Computed values

Task: estimate the r²SCAN result for the V_Ga-H complex near the interface of Al2O3 on As-terminated In0.5Ga0.5As(001) (interface 1 (Al2O3 on the upper As-terminated In0.5Ga0.5As(001) face), 5.4 Å into the In0.5Ga0.5As) (remark: one site in one model; this method missed its lab check).
Answer: As-H bond length (charge state 0) 1.530 Å, harmonic As-H stretch wavenumber (charge state 0) 1970 cm-1, anharmonic As-H stretch wavenumber (charge state 0) 1806 cm-1, harmonic As-D stretch wavenumber (charge state 0) 1403 cm-1 and anharmonic As-D stretch wavenumber (charge state 0) 1322 cm-1